The etch step (*Ge)(*Si)(*SiCl)SiCl + HCl(g) → (*Ge)(*SiCl)SiCl2 + *SiH (HCl breaking the Si-Si back bond; Ge in place of one of the site's Si neighbours) on dimerized Si(100)-(2×1) with one terminal Si-Cl bond per dimer atom (1.18 nm² cell) was studied in transition-state theory on HSE06-D3(BJ)//r2SCAN+rVV10 with a ωB97M-V cluster correction (remark: r2SCAN+rVV10 missed its lab check on barriers; a higher saddle may lie on the way), where its log10(r/s⁻¹) for barrier crossing per vacant site from the gas at 1 Torr and 25 °C equals -25.3, its log10(r/s⁻¹) for barrier crossing per vacant site from the gas at 1 Torr and 250 °C equals -13.2, its log10(r/s⁻¹) for barrier crossing per vacant site from the gas at 1 Torr and 600 °C equals -6.7, its decadic logarithm of the barrier-crossing rate constant in s⁻¹ from the adsorbed state at 25 °C equals -19.5 and its decadic logarithm of the barrier-crossing rate constant in s⁻¹ from the adsorbed state at 250 °C equals -6.6.